We ran r2SCAN+U shifted to the HSE06 gap on MnP₄O₁₁ in P2₁/c and found that its refractive index at 589 nm nearly parallel to a* is 1.55, its refractive index along the b axis at 589 nm is 1.57 and its 589 nm refractive index for polarization 3° off the c-axis is 1.58.
We ran r2SCAN+rVV10 shifted to the HSE06 gap on V2O5 in Cmcm and found that its refractive index n_a at 589 nm is 2.15, its refractive index along the b axis at 589 nm is 2.19 and its real part of the refractive index for E ∥ c at 589 nm is 2.22. Experimentally, V2O5 (Pmmn) has a refractive index of 2.42.
When C₁₂H₁₀Cu₃N₃₆O₂ in P1̄ is calculated with r2SCAN+rVV10 shifted to the HSE06 gap, the n(589 nm) at 27° from the a axis is 1.64, the refractive index at 589 nm for light polarized at 37° to b is 1.96 and the 589 nm refractive index for polarization 9° off the c-axis is 2.03.
We ran r2SCAN shifted to the HSE06 gap on GdCrOS2 in C2/m and found that its n(589 nm) at 26° from the a axis is 2.90, its 589 nm refractive index for polarization 26° off the c-axis is 3.15 and its refractive index along the b axis at 589 nm is 3.33.
When ThZrGe₂O₈ in I4̄m2 is calculated with r2SCAN shifted to the HSE06 gap, the ordinary refractive index at 589 nm is 1.91 and the real part of the refractive index for E ∥ c at 589 nm is 1.99.
We ran r2SCAN+U shifted to the HSE06 gap on Ca2CrF8 in P-1 and found that its 589 nm refractive index for polarization 43° off the c-axis is 1.51, its refractive index at 589 nm for light polarized at 47° to b is 1.59 and its n(589 nm) at 36° from the a axis is 1.66.
When orthorhombic thulium cobaltite is calculated with r2SCAN+U shifted to the HSE06 gap, the refractive index n_a at 589 nm is 2.48, the refractive index along the b axis at 589 nm is 2.42 and the real part of the refractive index for E ∥ c at 589 nm is 2.42.
We ran r2SCAN shifted to the HSE06 gap on NbO(PO₄) (niobium oxide phosphate) in Pnma and found that its refractive index n_a at 589 nm is 2.04, its refractive index along the b axis at 589 nm is 1.88 and its real part of the refractive index for E ∥ c at 589 nm is 1.88.
We ran r2SCAN shifted to the HSE06 gap on Ca₃Hf₃MoN₈ in R3̄m and found that its ordinary refractive index at 589 nm is 3.94 and its real part of the refractive index for E ∥ c at 589 nm is 3.31.
When Rb₃TlNp₃S₈ in R3̄m is calculated with r2SCAN+rVV10 shifted to the HSE06 gap, the ordinary refractive index at 589 nm is 2.65 and the real part of the refractive index for E ∥ c at 589 nm is 2.42.
When NaSbS₂ (sodium metathioantimonite) in C2/m is calculated with r2SCAN shifted to the HSE06 gap, the refractive index along the b axis at 589 nm is 2.06, the refractive index (589 nm, nearly ⊥ ab plane) is 2.87 and the n(589 nm) at 5° from the a axis is 3.36.
When CsPbGaF₆ in P312 is calculated with r2SCAN shifted to the HSE06 gap + SOC, the ordinary refractive index at 589 nm is 1.54 and the real part of the refractive index for E ∥ c at 589 nm is 1.50.
When LaBiSnO6 in P-31c is calculated with r2SCAN shifted to the HSE06 gap, the ordinary refractive index at 589 nm is 2.06 and the real part of the refractive index for E ∥ c at 589 nm is 2.00.
We ran r2SCAN+rVV10 shifted to the HSE06 gap on C₉H₁₃N₃O in P1̄ and found that its n(589 nm) at 50° from the a axis is 1.60, its refractive index at 589 nm for light polarized at 31° to b is 1.80 and its n(589 nm) at 40° from the a axis is 1.90.
We ran r2SCAN shifted to the HSE06 gap on CuAsSe2 in Pna21 and found that its refractive index n_a at 589 nm is 3.98, its refractive index along the b axis at 589 nm is 3.33 and its real part of the refractive index for E ∥ c at 589 nm is 3.83.
When BaAg₂NpBr₈ in P1̄ is calculated with r2SCAN+rVV10 shifted to the HSE06 gap, the refractive index at 589 nm for light polarized at 29° to b is 2.01, the 589 nm refractive index for polarization 35° off the c-axis is 2.10 and the n(589 nm) at 40° from the a axis is 2.24.